Calculated properties

Task: estimate the scalar-relativistic r²SCAN result for the isolated neutral V–Ag diatomic system (unrestricted formalism, lowest electronic state obtained).
Answer: spin-squared expectation value ⟨S²⟩ at 1.2 Å 6.06, spin-squared expectation value ⟨S²⟩ at 1.3 Å 6.01, spin-squared expectation value ⟨S²⟩ at 1.4 Å 6.01, spin-squared expectation value ⟨S²⟩ at 1.5 Å 6.01, spin-squared expectation value ⟨S²⟩ at 1.6 Å 6.02 and spin-squared expectation value ⟨S²⟩ at 1.8 Å 6.02

Q: What does r²SCAN+rVV10 with HSE06 band edges give for Cu in an interstitial position in Ge4Se3S (P-1) (alloy with an ordered atomic arrangement) (remark: a lower state may be missing)?
A: The most positive stable charge is 1 e and the lowest stable net charge is 0.00 e.

Q: What does DFT (PBEsol) give for Ce-substituted rutile TiO2 (2 Ce_Ti per 8-f.u. cell) (single SQS, zero stress, space group P1, ideal rutile axes with a ≤ b) (remark: not checked against measurements; the rutile cell is partly reconstructed)?
A: The lattice parameter along the a axis is 4.680 Å, the lattice parameter b is 4.757 Å, the unit cell parameter c is 3.102 Å, the volume per formula unit is 34.51 Å3 and the largest deviation of α, β or γ from 90° is 1.2 degrees.

Task: estimate the r2SCAN meta-GGA result for a Ga atom (neighbours O at 1.82, 1.84, 1.86, 2.02 and 2.24 Å; nearest metal Zn at 2.99 Å; 2.67 Å from the defect) at interstitial H (charge +1; as a hydroxyl; nearest metals Zn at 2.6 Å, Ga at 2.7 Å, In at 2.7 Å, Zn at 2.7 Å and Zn at 2.8 Å) in amorphous InGaZnO4 (cooled at 270 K/ps) (remark: not checked against measurements; a learned potential made the glass; without the cell's charged background, about 0.2 eV higher per unit of positive charge; with the core hole its sign may differ).
Answer: initial-state gallium 1s core-electron binding energy minus its mean value in the film without defects 0.30 eV and ΔEB(Ga 1s, initial state) with respect to the same site in the defect-free cell 0.44 eV

Task: estimate the r2SCAN meta-GGA result for interstitial N2 in a-InGaZnO with In:Ga:Zn = 2:2:1 (q = 0, N2 molecule with no N–metal bonds) (remark: a learned potential made the glass).
Answer: nitrogen–nitrogen bond length 1.097 Å, wavenumber of the highest harmonic normal mode of the defect in a frozen host 2362 cm-1 and average net Bader charge on that N -0.04 e

Q: What does r²SCAN+rVV10 give for the removal of one surface atom as CuO(g) on copper (111) surface, bare before adsorption, with 6.1 × 10¹⁴ O atoms/cm² adsorbed (0.66 nm^2 surface supercell) (remark: not checked against measurements; an upper bound)?
A: The E_removal (easiest site found, any ligands from the surface) is 5.99 eV.

Q: What does a collision-limit estimate on PBE0-D3(BJ) give for the gas-phase reaction Mo(NH2)5 → Mo(NH2)4 + NH2 (remark: not checked against measurements)?
A: The upper bound on log10(k∞/s⁻¹) at 200 °C is -11.3, the upper bound on log10(k∞/s⁻¹) at 300 °C is -6.5 and the upper bound on log10(k∞/s⁻¹) at 400 °C is -3.1.

Q: What does ωB97M-V/SMD//B3LYP-D4 with no outer waters give for the aqueous species GeF(OH)5²⁻ (oct., spin mult. 1)?
A: The Ge IAO atomic charge is 1.68 e, the q_IAO(F ligand) is -0.69 e, the average OH ligand charge (IAO) is -0.60 e and the most positive H atomic charge (IAO) is 0.373 e.

Q: What does HSE06 hybrid DFT give for O interstitial in amorphous Ga2O3 (EF = Ec, μ = ½E(O2), O_a–O_b peroxo species when q = 0, r(O_a–Ga) = 1.88, 2.08 Å, r(O_b–Ga) = 1.88, 2.01 Å) (remark: a learned potential made the glass; not checked against measurements, and a related check on crystals missed; a single hole may be bound too weakly; one site in one model; a lower form of another sort isn't counted)?
A: The E_f (q = -1) is -0.32 eV.

Q: What does r²SCAN-D4//ωB97X-D3(BJ) give for the gas-phase dissociation SiF3(OPh) → SiF3 + OPh (remark: not checked against measurements)?
A: The bond dissociation energy at 0 K is 4.27 eV.

Q: What does r2SCAN meta-GGA give for an O atom (bonded to 2 Ga and 2 Zn; to 2 Ga and 1 Zn without the defect; 3.89 Å from the defect) at interstitial H (charge -1; as H on metal; nearest metals Ga at 1.6 Å, Ga at 2.2 Å, Ga at 3.0 Å, Zn at 3.1 Å and Zn at 3.3 Å) in amorphous Ga-Zn oxide (Ga:Zn = 1:1) (remark: such values missed their lab check; a learned potential made the glass; usually not the lowest form at this charge; the sign means little, as η is near 1)?
A: The ¹⁷O QCC (C_Q) is -1.55 MHz and the EFG asymmetry parameter η is 0.90.

Task: estimate the ωB97M-V/C-PCM//B3LYP-D4 result for aqueous-phase B–O bond scission by H2O in the B(OH)F–OSi(OH)3 cluster model of borosilicate glass (pure water, 3 explicit water molecules added, via the associative pathway) (remark: this method missed its lab check; in ωB97M-V/SMD it lies below a neighboring minimum, so is no barrier from that side).
Answer: G_rel of the 2nd TS (H transfer, 25 °C, reference: reactants at infinite separation) 13.3 kJ mol⁻¹ and ΔG‡ for H transfer via TS3 measured from the separated reactants at 25 °C 24.8 kJ mol⁻¹

Q: What does TASK give for Al3Cu2 (P-3m1) (remark: not checked against measurements)?
A: The resistivity–mean free path product for transport along a, constant-λ approximation is 13.7 ×10⁻¹⁶ Ω m², the ρ₀λ product along c (constant mean free path approximation) is 15.9 ×10⁻¹⁶ Ω m² and the product of bulk resistivity and electron mean free path, averaged over current directions, with constant mean free path is 14.4 ×10⁻¹⁶ Ω m².

Task: estimate the r2SCAN meta-GGA result for TaHgS2 (R-3m) (r2SCAN-relaxed structure) (remark: without dispersion, so weakly bound layers or chains may lie too far apart; the lattice has imaginary phonons at 295 K in one or more functionals).
Answer: resistivity–mean free path product for transport along a, constant-λ approximation 14.1 ×10⁻¹⁶ Ω m², ρ₀λ product along c (constant mean free path approximation) 124 ×10⁻¹⁶ Ω m² and ρλ product (constant mean free path, from the direction-averaged conductivity) 20.0 ×10⁻¹⁶ Ω m²

Q: What does a collision-limit estimate on r²SCAN-D4//PBE0-D3(BJ) with Lindemann falloff give for the gas-phase reaction AlCl2F → AlCl2 + F (remark: not checked against measurements)?
A: The log k upper limit (base 10, k in s⁻¹) at 300 °C and 100 Pa N2 is -42.5.

Q: What does B3LYP-D4/C-PCM give for the second intermediate in the aqueous cleavage of the Si-O bond of SiF2-O in the ring SiF2O(SiH2O)2 (a cluster model of strained SiO2) by HF2⁻ (3 further explicit waters, etchant at 1 mol/L, associative path; at this point: adduct)?
A: The length of the Si–O bond to the leaving group is 1.767 Å.

Task: estimate the transition-state theory on HSE06-D3(BJ)//r²SCAN+rVV10 result for the reaction N-H* + RuCp2 → N-Ru(C5H5)* + CpH (RuCp2 = bis(cyclopentadienyl)ruthenium) at a full inhibitor layer of acetic acid (bound by AcOH + NH2* → C2H3O2* + NH3; 4.3 per nm²) on amorphous Si3N4 with 4.3 NH2 and 4.3 NH per nm² (1.16 nm² cell, gas at 10 Pa) (remark: not checked against measurements; its edge-sharing tetrahedra may be unusually reactive; one patch of a glass that a learned potential made; the slab has a lower form; with estimated vibrations).
Answer: Arrhenius Ea of the reaction from the adsorbed state at 250 °C 3.49 eV, log k (base 10, k in s⁻¹) for the surface reaction from the adsorbed state at 250 °C -21.9, log10 of the backward rate constant (s⁻¹) at 250 °C 4.9, Arrhenius activation energy for product desorption into the gas phase at 250 °C 1.08 eV, log10 of the desorption rate constant of the gaseous product in s⁻¹ at 250 °C 8.0 and log10 of the fraction of impinging molecules that react at 250 °C -31.5

Q: What does r²SCAN on r²SCAN+rVV10 geometries give for an O atom (bonded to C and Zr; one of 4 alike) of gaseous tetraethoxozirconium (Zr(OEt)4) (isolated molecule)?
A: The Bader charge on O in the ground state is -1.26 e and the QTAIM charge of O in the presence of the core hole, including the hole's charge is -0.72 e.

Task: estimate the RPBE//rev-vdW-DF2 result for HCOOH* → COOH* + H* on Mo(110) precovered with 6.2 O/nm² (cell cross-section 1.12 nm^2) (remark: the layer rearranges into a higher form than its reference, and a lower one may exist; the barrier may be too high, as the path starts above the reactants' lowest state).
Answer: forward barrier Ea,fwd, referenced to the adsorbed reactant 0.27 eV

Q: What does HSE06 + Boltzmann transport with a constant mean free path give for B2 AlNi (Pm-3m) (r2SCAN-relaxed structure) (remark: the same calculation in r2SCAN missed its lab check)?
A: The apparent carrier density 1/(e·abs(⟨RH⟩)) at 295 K is 10.8 ×10²² cm⁻³ and the 295 K Hall mobility per nm of MFP is 0.796 cm2/V·s.

Q: What does transition-state theory on ωB97M-V//r²SCAN+rVV10 give for MoO2Cl2 adsorbed on a full inhibitor layer of butylphosphonic acid (bound by BuPO3H2 + OH* → PC4H10O3* + H2O; 3.4 per nm²) on amorphous TiO2 with 4.1 OH per nm² (1.46 nm² cell) (remark: not checked against measurements; one patch of a glass that a learned potential made; with estimated vibrations)?
A: The Arrhenius desorption activation energy of the intact molecule at 400 °C is 0.73 eV, the log10(k_des/s⁻¹) for molecular desorption at 250 °C is 10.9 and the log10(k_des/s⁻¹) for molecular desorption at 400 °C is 12.4.

Q: What does optB88-vdW//rev-vdW-DF2 give for Ti(CH3C(CH3)O) adsorbed on Si-terminated C49-TiSi2(021) (axes a < c < b) (remark: the same calculation in rev-vdW-DF2 missed its lab check)?
A: The formation energy relative to Ti(s), CH4(g), H2O(g) and H2(g) is 0.12 eV.

Task: estimate the r²SCAN-D4//ωB97X-D3(BJ) result for gaseous TeHMe (name: hydrido(methyl)tellurium) (remark: not checked against measurements; the ion is at best metastable).
Answer: adiabatic electron affinity (anion is a weakly bound complex of fragments) 0.06 eV and vertical electron detachment energy of the weakly bound anionic fragment complex 2.09 eV

Q: What does HSEsol give for interstitial H next to interstitial H in Cu2O (Pn-3m) (in its lowest form at each charge) (remark: the supercell may bias an open shell's anisotropy; not checked against measurements)?
A: The min. slope of formation energy vs. (001) biaxial tensile strain across orientational variants of the defect, q = +1, EF = VBM is -44 meV/%, the biaxial strain coefficient of the defect formation energy ((001) plane, tensile positive), highest value over all orientations, charge state +1, Fermi energy at the valence-band edge is 0 meV/%, the minimum ∂E_form/∂ε over orientations, uniaxial tension along [110] with lateral relaxation, charge state +1, Fermi level at Ev is -22 meV/% and the formation energy change per unit tensile strain under [110] uniaxial stress, highest value over orientations, q = +1, EF at the valence band maximum is 9 meV/%.